Simulation summary

Crystal  Space group  Functional  Remark  Formation energy [eV per atom]
Mg4 Pb1 S3 Se2  C2/m  SOGGA  -  -1.14
Ag1 Al3 Au5 Zr3  Imm2  N12  -  -0.45
HfW2S2Se4  P3m1  SCAN+rVV10  doubtful: it includes the strain energy of another functional's geometry  -0.69
Ge1 Ir3  I4/mcm  PET-OMAD-S (machine-learned potential)  -  -0.11